When an O vacancy plus added NH near the interface between amorphous La₂O₃ and the amorphous SiO₂ beneath it (distance from interface 1 into the amorphous La₂O₃: 0.5 Å) is calculated with HSE06 (remark: one site in one model; the passivant doesn't stay bonded at the defect; its depth differs with its charge; this method missed its lab check), the isotropic N-14 hyperfine coupling of the atom with the most spin (charge state +5) is 24.8 MHz.
We ran HSE06 on an O vacancy with added N near the interface of amorphous HfO2 on amorphous In2O3 (2.0 Å into the amorphous HfO2 from interface 1) (remark: one site in one model; this method missed its lab check) and found that its isotropic N-14 hyperfine coupling of the atom with the most spin (charge state 0) is 23.6 MHz.
We ran HSE06 on N substituting for O near the SiO₂/Al₀.₂₅Ga₀.₇₅N interfaces on both polar faces (amorphous SiO₂ on Al₀.₂₅Ga₀.₇₅N(0001) (metal polarity), interface 1, 1.1 Å into the SiO₂, site with 1 bonds to Al and 1 to Si) (remark: one site in one model; this method missed its lab check) and found that its isotropic N-14 hyperfine coupling of the atom with the most spin (charge state +2) is 40.3 MHz.
We ran HSE06 on an O vacancy with added NH near the interface of SiO2 on the polar faces of GaN (0.7 Å into amorphous SiO₂ from interface 1 (Ga face, (0001), of GaN)) (remark: one site in one model; this method missed its lab check) and found that its isotropic N-14 hyperfine coupling of the atom with the most spin (charge state +1) is 31.7 MHz.
We ran HSE06 on N on O's site with added F near the interface of amorphous SiO2 on amorphous InGaZnO4 (6.5 Å into the amorphous InGaZnO4 from interface 1) (remark: one site in one model; its depth differs with its charge; this method missed its lab check) and found that its isotropic N-14 hyperfine coupling of the atom with the most spin (charge state -1) is 28.8 MHz.
When vacant Ga site near the interface of pseudomorphic Al₀.₂₅Ga₀.₇₅N on GaN(0001) (6.2 Å into GaN from interface 1, Ga-face GaN (0001) / Al₀.₂₅Ga₀.₇₅N, 4-fold N coordination) is calculated with HSE06 (remark: one site in one model; the defect moves or rebonds away from this site; this method missed its lab check), the isotropic N-14 hyperfine coupling of the atom with the most spin (charge state +2) is 66.2 MHz.
We ran HSE06 on the N-for-O substitution in the near-interface region of SiO₂ on polar-oriented 4H-SiC (a-SiO₂, 0.9 Å from interface 1 with the Si-terminated (0001) face of 4H-SiC, 2-Si-bonded site) (remark: one site in one model; its rebonding leaves an atom further out short of a bond; this method missed its lab check) and found that its isotropic N-14 hyperfine coupling of the atom with the most spin (charge state +2) is 22.5 MHz.
When N substituting for O near the interface of Al₂SiO₅ on GaN(0001) (0.8 Å from interface 1 into the amorphous Al₂SiO₅ layer, Ga-polar GaN(0001) in contact with a-Al₂SiO₅, site with 2 Al, 1 Ga nearest neighbours) is calculated with HSE06 (remark: one site in one model; this method missed its lab check), the isotropic N-14 hyperfine coupling of the atom with the most spin (charge state +3) is 24.9 MHz.